{"compound": "amorphous SiO2 with 4.1 OH/nm²", "system": "reaction [C4H9O3P]H* + HfCp2Me2 → [C4H9O3P]Hf(C5H5)2Me* + CH4 (HfCp2Me2 = bis(cyclopentadienyl)dimethylhafnium) at a full inhibitor layer of butylphosphonic acid (bound by BuPO3H2 + OH* → PC4H10O3* + H2O; 3.4 per nm²), 1.45 nm² cell, gas at 10 Pa", "method": "transition-state theory on r2SCAN+rVV10", "remark": "not checked against measurements; one patch of a glass that a learned potential made; the slab has a lower form; with estimated vibrations", "log10 of the net rate per site in s⁻¹ at 150 °C, for this reaction in the absence of competing ones": -0.1, "log10 of the net rate per site in s⁻¹ at 250 °C, for this reaction in the absence of competing ones": -0.4, "log10 of the net rate per site in s⁻¹ at 350 °C, for this reaction in the absence of competing ones": -0.6}